Compound; Symmetry; Case; Method; Remark; Result
LaScZn2(110) surface; P4/mmm; 4.9 Å film; DFT-HSE06; -; near-Fermi-level density of states (DOS, window half-width ≈ 0.2 eV) 0.871 states/eV per atom
LaAl; Cmcm; Sn substituting for Al (10-fold site), 1 in 16; DFT-r2SCAN; -; "cell parameter a 9.486 angstrom; b-axis lattice constant 7.815 angstrom; unit-cell parameter c 5.785 angstrom; average nearest-neighbor distance at the 2-coordinate dopant site 2.880 angstrom; volumetric strain based on volume per atom 0.851 %"
CaTiSb2; R-3m; substitutional Nb on the Ti site (NbTi), 1 in 7; r²SCAN+SOC; doubtful: it includes the strain energy of another functional's geometry; energy of substitution 1.1 eV
GaAl2In2BP6; Cm; -; DFT-r2SCAN; -; harmonic mean of the directional hole effective masses 0.335 m_e